Crystal	Symmetry	System	Method	Remark	Result
gas-phase reaction Al(C2H5)2(acac) → AlH(C2H5)(acac) + C2H4	-	acac: acetylacetonate	ωB97M(2)//PBE0-D3(BJ)	not checked against measurements	reaction enthalpy at 298 K 122.2 kJ/mol
gaseous SbS	-	name: antimony monosulfide	ωB97M-V without VV10//ωB97X-D3(BJ)	-	dipole moment 2.44 D
InGaZnO₄ in a low-density amorphous state at 4.75 g/cm³	-	Zn atom (bonded to 4 O; 3.07 Å from the defect) at an O vacancy holding two H (charge 0; as two H on metals; the missing O was bonded to 1 In, 1 Ga and 1 Zn; nearest metals Ga at 2.0 Å, Zn at 2.2 Å, In at 2.2 Å, Ga at 3.0 Å and Zn at 3.7 Å)	r²SCAN	such values missed their lab check; a learned potential made the glass	quadrupole coupling C_Q of ⁶⁷Zn 28.3 MHz; field-gradient asymmetry η 0.39
the reaction H2* + F* → HF* + H* on Si-terminated tetragonal WSi2(112)	-	-	optB88-vdW//rev-vdW-DF2	not checked against measurements	reaction energy (each species adsorbed separately) 1.06 eV
Al	-	Pd–vacancy pair (Pd_Al–V_Al), in the lowest form on its migration path	PBEsol	a rival form or path lies close; this method missed its lab check	lowest principal value of the elastic dipole (positive if it expands the crystal) -6.9 eV; middle principal value of the elastic dipole (positive if it expands the crystal) -4.9 eV; highest principal value of the elastic dipole (positive if it expands the crystal) -4.7 eV
LuNi4B	P6/mmm	(10-10) top surface, current in that plane and perpendicular to [-12-10], single crystal with fully diffuse surfaces	r²SCAN + a Boltzmann size-effect model	not checked against measurements; its bulk resistivity comes from a calculation that missed its lab check	square-wire resistivity at 295 K (5 nm wide) 18.3 μΩ cm; square-wire resistivity at 295 K (10 nm wide) 14.1 μΩ cm; square-wire resistivity at 295 K (20 nm wide) 12.0 μΩ cm
4H-polytype SiC, (0001̄) surface with bilayer steps, remaining dangling bonds terminated by H	-	reaction H2(g) + Cl* → H* + HCl(g) (exchange with a surface group; the two bonds swap partners) at a surface Si atom at a step's edge, a neighbouring Si bears H, 2.62 nm² cell	r²SCAN+rVV10	-	length of the new H-Si bond in the product 1.50 Å
benzene adsorbed on fluorinated α-Al2O3(0001), with 15.3 bridging F per nm²	-	coverage 0.73 per nm², intact	r²SCAN+rVV10	not checked against measurements	adsorption energy (negative if bound) -0.38 eV
three-coordinated Si dangling-bond site (all three neighbours O) near the interface of SiO₂ on a Si(001) substrate, interface model 2	-	2.6 Å into the amorphous SiO2 from interface 1, total charge 0, reaction: Si-H + H2O → Si-OH + H2	HSE06	one path at one site in one model; not checked against measurements	forward barrier 1.89 eV
tetragonal (P42/nmc) HfO₂ doped with 12.5 at.% Ce (cation basis)	-	stress-free, one quasi-random Hf28Ce4O64 cell	LDA	the same calculation in r2SCAN+rVV10 missed its lab check; the tetragonal cell is distorted, and is tetragonal only on average	energy relative to the polar Pca21 phase 29.3 meV per formula unit
ordered In₀.₁₂₅Al₀.₈₇₅N	Cm	Ta substituting for In (Ta_In), an ordered alloy	DD-RSH-CAM	spin-orbit coupling matters here, and is left out; less sure for a partly filled d or f shell; a charge may not be stable	transition level above valence band (0/-1) 5.18 eV; transition level below conduction band (0/-1) 0.05 eV
the reaction CH2C(CH)O* → CHC(CH)O* + H* on Ru(10-15)	-	-	rev-vdW-DF2	-	C-H distance in the transition state (breaking bond) 1.58 Å; magnitude of the transition state's imaginary frequency (rigid slab) 853 cm-1; net Bader charge on the adsorbate in the transition state -1.04 e; zero-point correction to the forward barrier -0.10 eV
monoclinic HfO₂	-	vanadium substituting for Hf, net spin 2 μB at charge -1 and 3 μB at charge -2	r²SCAN	the host also self-traps holes; from an extrapolated curve; such barriers missed their lab check, and real ones can be far lower	Marcus capture barrier (hole capture at charge -2) 2.21 eV
α-cristobalite SiO₂(101) with 4.9 single Si-OH groups per nm²	-	reaction O-HfCl3* + H2S → O-HfCl2(SH)* + HCl (co-reactant's ligand exchange; following O-H* + HfCl4 → O-HfCl3* + HCl; the grafted Hf is bonded to one O and one OH of the surface), 1.63 nm² cell	r²SCAN+rVV10	the saddle covers only part of the step; the saddle may be that of another motion	Hf-S distance at the transition state (a bond that the reaction forms) 2.49 Å; H-O distance at the transition state (a bond that the reaction forms) 0.99 Å; H-Cl distance at the transition state (a bond that the reaction forms) 1.60 Å; S-H distance at the transition state (a bond that the reaction breaks) 2.40 Å; O-H distance at the transition state (a bond that the reaction breaks) 1.15 Å; Hf-Cl distance at the transition state (a bond that the reaction breaks) 2.63 Å
a-TiO₂ with an OH site density of 4.1 sites/nm²	-	reaction Hf(MeCp)2Me2 → Hf(MeCp)2Me* + Me* (Hf(MeCp)2Me2 = dimethylbis(methylcyclopentadienyl)hafnium), 1.46 nm² cell	HSE06-D3(BJ)//r²SCAN+rVV10	r2SCAN+rVV10 missed its lab check on barriers; a lower path may exist; one patch of a glass that a learned potential made; the saddle may be that of another motion	activation barrier (from the adsorbed state) 0.82 eV; transition-state energy (relative to the separated reactants) -0.70 eV; largest barrier from a minimum on the path itself 1.01 eV
the reaction CH3CHCH2* → CH3CHCH* + H* on Si-terminated C54-TiSi2(111)	-	-	rev-vdW-DF2	this method missed its lab check	activation barrier from the adsorbed reactant 0.72 eV; energy of the transition state relative to the gas-phase reactant -0.04 eV